Computed values

- β-Si₃N₄, nitrogen-site vacancy next to titanium replacing silicon, 3-coordinate N site, mean N–Si bond length 1.73 Å, spin-only moments 0 μB (charge -1) and 1 μB (charge -2), charge -2 in a higher-lying local minimum: r2SCAN (remark: such values missed their lab check) structural relaxation energy of the q = -1 state from the atomic positions of the q = -2 state 0.62 eV, electron–phonon coupling strength (Huang–Rhys factor) in charge state -1, from the geometry of charge state -2 8.4, effective vibrational energy ħΩ of the charge -1 state along the -1/-2 configuration coordinate 61 meV, structural relaxation energy of the q = -2 state from the atomic positions of the q = -1 state 0.63 eV, electron–phonon coupling strength (Huang–Rhys factor) in charge state -2, from the geometry of charge state -1 8.5, effective vibrational energy ħΩ of the charge -2 state along the -1/-2 configuration coordinate 61 meV
- bare Ta(110) substrate, ordered monolayer of the phosphonic acid C6H2F5O3P (R-PO(OH)2 → RPO3H* + ½ H2, R = pentafluorophenyl): r2SCAN+rVV10 on rev-vdW-DF2 geometries (remark: this kind of calculation missed its lab check) surface coverage that minimizes the energy per molecule (out of 3.26, 3.72 and 4.35) 3.26 molecules/nm²
- NbN (P-6m2, hexagonal), manganese replacing nitrogen: r2SCAN (remark: not checked against measurements) Mn impurity formation energy, referenced to bulk Mn and N₂ 7.72 eV
- rhombohedral YOF (R-3m), K on Y's site: DD-RSH-CAM (remark: this charge state isn't settled) distance between K and its nearest neighbor F in the +4 charge state 2.40 angstrom, Δr(K) from the lattice site, q = +4 0.22 angstrom, distance between K and its nearest neighbor O in the +3 charge state 2.48 angstrom, Δr(K) from the lattice site, q = +3 0.17 angstrom, distance between K and its nearest neighbor F in the +2 charge state 2.48 angstrom, Δr(K) from the lattice site, q = +2 0.12 angstrom
- the gas-phase dissociative electron attachment e⁻ + SbMe2(NHtBu) → SbMe(NHtBu) + CH3⁻: CCSD(T)//ωB97X-D3(BJ) (remark: not checked against measurements) thermochemical reaction threshold ΔE(0 K) 2.39 eV
- 2H-WSe2 (P63/mmc) with Sb on 1% of the Se sites (3.2×10²⁰ cm⁻³), bulk layered crystal, periodic array of neutral dopants, at the undoped r2SCAN+rVV10 lattice, no spin-orbit coupling: TASK on r2SCAN+rVV10 geometries (remark: not checked against measurements) energy of the conduction-band valley on the K→H line at 0.25 of its length relative to the CB minimum, undoped host 0.186 eV, doping-induced change in the energy of the conduction valley at 0.25 of the way along K→H relative to the CBM 0.006 eV, energy separation of the K valence valley below the VBM in the pristine host 0.222 eV, change on doping in the depth of the valence valley at K below the valence band edge -0.056 eV
- the reaction N2H4* → NH2NH* + H* on Rh(211) precovered with 1.7 (EtCp) per nm², 1.78 nm² cell: harmonic transition-state theory on rev-vdW-DF2 (remark: this method missed its lab check on clean surfaces' barriers; any barrier to entering the layer is left out) log10 of the reactive sticking coefficient at 300 °C, neglecting site blocking by the layer 0.0
- reaction Zr(CH3CH(CH2)CH3)Br3* + H* → ZrBr3* + CH3CH(CH3)CH3* on Al-terminated D023-ZrAl3(110): rev-vdW-DF2 (remark: this method missed its lab check) activation energy relative to the separately adsorbed reactants 0.76 eV
- MgO (Fm-3m, cubic), gallium replacing magnesium next to fluorine replacing oxygen, charge +1, spin 1/2, about C4v symmetry, nucleus: O with 1 Ga at 1.94 Å and 5 Mg at 2.15 Å, 1.94 Å from the atom with the most spin: PBEsol on HSE06 geometries (remark: this charge is never the stable one) isotropic ¹⁷O HFCC -35.6 MHz, ¹⁷O dipolar hyperfine coupling T (A∥ = a_iso + 2T) -3.79 MHz, ¹⁷O NQCC -2.53 MHz, Voronoi atomic spin population ρ 0.025 electrons
- cubic Y₂O₃ (Ia-3, cubic), nitrogen replacing oxygen next to fluorine replacing oxygen, charge -1, spin 1/2, about C1 symmetry, nucleus: Y with 6 O at 2.28 to 2.34 Å, 3.84 Å from the atom with the most spin: HSE06 (remark: hardly checked against measurements for such a metal; this charge is never the stable one; the orbital term is left out, and may be large; the isotropic part lacks core polarization) isotropic hyperfine constant a of yttrium-89 -26.7 MHz, ⁸⁹Y dipolar hyperfine coupling constant T (A∥ = A_iso + 2T) -1.38 MHz
- [Ce(H₂O)₈]^3+ + C₄H₄O₅^2- = [Ce(C₄H₄O₅)(H₂O)₆]^+ + 2 H₂O (aqueous), ligand, in any protonation state: L-malate: ωB97M-V/C-PCM//B3LYP-D4 with no outer waters (remark: the same calculation in ωB97M-V/SMD missed its lab check) log10 K_assoc at T = 25 °C 26.6
- OH-terminated α-cristobalite SiO₂(101), 4.9 single SiOH/nm², reaction O-Co(C5H5)* + N2H4 → O-Co(NHNH2)* + CpH (co-reactant's ligand exchange; following O-H* + CoCp2 → O-Co(C5H5)* + CpH; the grafted Co is bonded to one O and one OH of the surface), lateral cell area of 1.63 nm²: HSE06-D3(BJ)//r2SCAN+rVV10 (remark: r2SCAN+rVV10 missed its lab check on barriers; a lower path may exist; a spin crossing wasn't calculated; the reference surface isn't in its lowest form) ΔE‡ (largest minimum-to-saddle-point energy rise) 2.06 eV, reverse barrier (largest rise from a minimum to a saddle) 0.68 eV
- an O vacancy near the interface of monoclinic HfO2(001) on amorphous SiO2, 0.5 Å into the monoclinic HfO2 from interface 2, total charge 0, reaction: the O vacancy + H2 → 2 H on its cations: HSE06 + transition-state theory with a kT/h prefactor (remark: one path at one site in one model; not checked against measurements) decadic logarithm of the ZPVE-corrected rate constant of the reverse reaction in s⁻¹ at 125 °C -18.6, decadic logarithm of the ZPVE-corrected rate constant of the reverse reaction in s⁻¹ at 400 °C -5.5
- wurtzite AlN(0001) capacitor with short-circuited Pt(111) electrodes, 8 cation planes thick, fcc Pt strained to fit the film, abrupt single-domain model, with 1 N added for each outermost cation at its top interface, polarized away from the top interface, at the interface that the polarization points away from: r2SCAN+rVV10 (remark: not checked against measurements; an electrode reconstructed) areal density of N-N bonds 8.0 per nm², shortest length of N-N bonds 1.12 Å, mean length of N-N bonds 1.19 Å
- Si-H bond oxidation by CH3CO3H with HF in aqueous solution, SiH(GeH₃)₂-H cluster model of SiGe, one-step oxidation by 1 molar preassociated etchant with 3 added explicit waters: ωB97M-V/SMD//B3LYP-D4 (remark: this method missed its lab check) gas-phase electronic contribution to the activation free energy at 25 °C 100.6 kJ/mol, implicit-solvent correction to the activation free energy at 25 °C -2.7 kJ/mol, zero-point energy contribution to the Gibbs free energy of activation at 25 °C -6.8 kJ/mol, thermal contribution to the activation enthalpy (excluding zero-point energy) at 25 °C 1.4 kJ/mol, entropic component of the activation free energy (−TΔS, 25 °C) 49.7 kJ/mol
- gaseous Ga(NH2), name: amidogallium: binary-encounter-Bethe (BEB) theory on Hartree-Fock orbitals with an ωB97M-V threshold (remark: this method missed its lab check) peak value of the total electron ionisation cross-section Q_ion 5.89 Å²
- homogeneous gas reaction Al(C₂H₅)₃ + O → Al(C₂H₄)(C₂H₅)₂ + OH (abstraction by O): ωB97X-D3(BJ) molar reaction entropy ΔrS at T = 298 K and p = 1 bar 17.6 J/(mol K), zero-point energy correction to the reaction enthalpy -9.8 kJ/mol
- gaseous TeO2Cl, name: chlorodioxotellurium: G0W0@ωB97X-D3(BJ)//ωB97X-D3(BJ) (remark: not checked against measurements) vertical ionization energy from occupied level 19 (counted from the HOMO, degenerate levels as one) 30.3 eV, vertical ionization energy from occupied level 20 (counted from the HOMO, degenerate levels as one) 31.7 eV
- Si2Cl6 adsorbed on Si-terminated Mo3Si(110) precovered with 5.9 Br per nm², 1.35 nm² cell: RPBE//rev-vdW-DF2 (remark: the same calculation in rev-vdW-DF2 missed its lab check on clean surfaces) adsorption energy E_ads (negative = bound) 0.37 eV
- amorphous In-Ga-Zn oxide (In:Ga:Zn = 1:4:1), Ga atom (bonded to 5 O; 3.89 Å from the defect) at an O vacancy holding one H (charge +1; as H on metal; the missing O was bonded to 2 Ga and 1 Zn; nearest metals Zn at 1.6 Å, Ga at 1.7 Å, Ga at 3.1 Å, Ga at 3.1 Å and Ga at 3.3 Å): r2SCAN (remark: not checked against measurements; a learned potential made the glass; without the cell's charged background, about 0.2 eV higher per unit of positive charge; with the core hole its sign may differ) initial-state ΔBE(Ga 1s) vs. the Ga mean in the defect-free film -0.30 eV, initial-state Ga 1s core-level shift (CLS) from the same atom's binding energy in the pristine structure -0.09 eV
- initially bare tetragonal SrTiO3(001), SrO-ended, after adsorbing 2.5 HF per nm², 1.21 nm² cell: r2SCAN+rVV10 broken backbonds per supercell 0
- barium and tungsten co-doped tetragonal-phase ZrO₂ (P42/nmc), at 3.12% and 3.12% of cation sites, respectively, cell and ions relaxed to zero stress, single Zr₃₀BaWO₆₄ SQS cell: r2SCAN+rVV10 (remark: not checked against measurements) BH 171 GPa, polycrystalline shear modulus in the Hill approximation 59 GPa
- neutral complex [MoO(H₂PO₄)(OH)₂(H₂O)₂] in water, distorted octahedral, doublet, ligand bound by 1 phosphoryl O, protonated at phosphoryl O ×2; ligand, in any protonation state: phosphate: ωB97M-V/SMD//B3LYP-D4 with no outer waters Mo atomic spin density 0.98
- gaseous SbCl2(OtBu)⁺, doublet, cation of: (tert-butoxo)dichloroantimony: ωB97X-D3(BJ) (remark: the ion is at best metastable) ZPE correction 3.444 eV